Calculated properties

At the AM05 level, Mg2YSnN in P4/mmm shows a density of states within about 0.4 eV of the Fermi level of 0.105 states/eV per atom. At the vdW-DF3-opt1 level, La3Ag3In in P-1 shows a density of states within about 0.4 eV of the Fermi level of 1.077 states/eV per atom. According to TM, Ge substituting for C (next to 2 Hf, 1 Mo and 3 Zr) in HfZr2MoC4 in P-1 (1 in 16) has a density of states within about 0.4 eV of the Fermi level of 0.344 states/eV per atom. At the HSE06 level, Cd substituting for Pt in fluorite-type PtIn2 (25% Cd) shows a density of states within about 0.4 eV of the Fermi level of 0.297 states/eV per atom. According to PBEsol, Ag substituting for Cu in Ca2Pt3CuGa4 in P-4m2 (1 in 4) has a density of states within about 0.4 eV of the Fermi level of 0.481 states/eV per atom. At the HSE06 level, neutral Nb on the Al site (site 1 of 4) in NbMoCoAl9 in P312 (36-atom cell) shows a density of states within about 0.4 eV of the Fermi level of 0.311 states/eV per atom, a spin polarisation near the Fermi level of 7.90 % and a largest spin moment on one atom of 2.049 μB. According to MGGAC, CrZn3Ir5 in Imm2 has a density of states within about 0.4 eV of the Fermi level of 0.608 states/eV per atom, a spin polarisation near the Fermi level of 9.76 % and a largest spin moment on one atom of 2.809 μB. At the PBEsol level, Pt substituting for Co (site 3 of 5) in Co5Pd4Ni in P3m1 (5% Pt) shows a density of states within about 0.4 eV of the Fermi level of 1.062 states/eV per atom, a spin polarisation near the Fermi level of -64.24 %, a net spin moment of the cell of 42.6 μB and a largest spin moment on one atom of 1.958 μB. At the LDA level, Zn substituting for Ga in Ca5InGa2 in I4/mcm (12.5% Zn) shows a density of states within about 0.4 eV of the Fermi level of 0.861 states/eV per atom. According to vdW-DF3-opt1, Cd substituting for Al (site 2 of 3) in La2PtCu3Al4 in P-4m2 (1 in 16) has a density of states within about 0.4 eV of the Fermi level of 0.664 states/eV per atom. According to SCAN+rVV10, Si substituting for Al in NbNiAl2 in P4/mmm (1 in 16) has a density of states within about 0.4 eV of the Fermi level of 0.382 states/eV per atom. According to mBEEF, Hf substituting for Sr in Sr2CoPdN in P4/mmm (1 in 12) has a density of states within about 0.4 eV of the Fermi level of 0.460 states/eV per atom. At the BLYP level, W substituting for Ta (site 2 of 2) in Ta4VMoC4 in P-1 (1 in 12) (remark: doubtful: the cells may differ in a second way, such as a distortion that only some of them made, so their differences needn't come from the stated change) shows a density of states within about 0.4 eV of the Fermi level of 0.553 states/eV per atom. At the TM level, neutral In on the Sb site (site 3 of 3) in In3AlAsSb3 in P3m1 (32-atom cell) shows a density of states within about 0.4 eV of the Fermi level of 0.160 states/eV per atom. According to MS0, the neutral Pt vacancy (site 1 of 4) in Ca2Pt7ZnP3 in I-4m2 (26-atom cell) has a density of states within about 0.4 eV of the Fermi level of 0.339 states/eV per atom. At the LDA level, a neutral Sc vacancy in Mg2Sc6C in Fm-3m (36-atom cell) shows a density of states within about 0.4 eV of the Fermi level of 1.261 states/eV per atom.